With HSE06, we obtain for In2C3N6 [C2/m] (+3% uniaxial strain along [100]) a maximum first-shell C–neighbour separation r_max of 1.269 Å.
With MACE-MPA-0 (machine-learned potential), we obtain for Al1 Pt2 Si1 Sr1 [No. 119] a bulk elastic modulus of 86 GPa.